SiH2I2 on the Si(100)-(2×1):H surface, one H on every dimer atom, molecular adsorbate, areal density 0.85 nm⁻² | RPBE-D3//r2SCAN+rVV10 (remark: not checked against measurements) | adsorption energy, negative when adsorption is favourable: -0.38 eV
O3 on 2×1-reconstructed Si0.5Ge0.5(100) with both atoms of each dimer capped by one H, molecular adsorbate, areal density 0.82 nm⁻² | HSE06-D3//r2SCAN+rVV10 (remark: not checked against measurements; one random arrangement of the alloy; at best metastable, as a reacted form is lower in r2SCAN+rVV10; a bond of the surface opens) | adsorption energy, negative when adsorption is favourable: -3.12 eV
HfI4/Ge(100)-p(2×2), clean surface with buckled dimers, molecular adsorbate, areal density 0.78 nm⁻² | HSE06-D3//r2SCAN+rVV10 (remark: the same calculation in r2SCAN+rVV10 missed its lab check) | adsorption energy, negative when adsorption is favourable: -2.41 eV
SiCl4 adsorbed on zinc-blende ZnS(110), with one H2S for each top Zn, a third of them split into SH and H, molecular adsorbate, areal density 0.82 nm⁻² | rev-vdW-DF2//r2SCAN+rVV10 (remark: not checked against measurements) | adsorption energy, negative when adsorption is favourable: -0.35 eV